First-principles data

## caesium tungstate in I-42m, No. 121
MACE-MPA-0 (machine-learned potential) results
G_H: 2.56 GPa
E_VRH: 7.14 GPa
second-order elastic constant C11: 18.26 GPa
second-order elastic constant C12: 9.77 GPa
second-order elastic constant C13: 8.91 GPa
second-order elastic constant C33: 11.79 GPa

## PdNiSb in F-43m, No. 216, constrained to the AuNiSb lattice
DFT-PBEsol results
electronic density of states near the Fermi level (within about 0.2 eV): 0.710 states/eV per atom
⟨v_F⟩: 6.086 10⁵ m/s
highest spin moment of any atom: 0.000 Bohr magnetons
direction-averaged Drude plasma frequency: 6.399 eV
product of resistivity and electron mean free path, averaged over directions: 7.674 10⁻¹⁶ Ω m²